Computed values

We ran HSE06 on interstitial O in stibnite Sb2S3 in Pnma and found that its minimum O–S interatomic distance in charge state +4 is 1.49 Å, its minimum O–S interatomic distance in charge state 0 is 1.60 Å and its minimum O–Sb interatomic distance in charge state -2 is 2.07 Å.